Calculated properties

PuPd2GeSi (I4mm) / r²SCAN / plasma frequency: 3.03 eV / rms Fermi velocity: 2.76 ×10⁵ m/s / resistivity times mean free path: 16.3 ×10⁻¹⁶ Ω m² / lowest plasma frequency: 2.85 eV / highest plasma frequency: 3.12 eV / resistivity times mean free path along best axis: 16.2 ×10⁻¹⁶ Ω m²
Ga2TaSbO8 (Cmmm) / r²SCAN / bulk modulus: 218 GPa
Sc4CoCu2Zn (R-3m) / r²SCAN / wavelength (dip in reflectance): 410 nm / reflectance (dip in reflectance): 36 %
Hf2PdPt5 (Pbam) / r²SCAN / energy of formation: -1.11 eV per atom